Simulation summary

When BiSbSeTe2 (P2/m) is calculated with r2SCAN+D3(BJ), the theoretical smallest direct gap is 0.322 eV.
When Al3AsSb2(11-20) (P3m1) (6.4 Å thick film) is calculated with DFT-PBEsol (remark: doubtful: the gap is so narrow that the bands may be crossed or inverted), the theoretical smallest direct gap is 0.114 eV.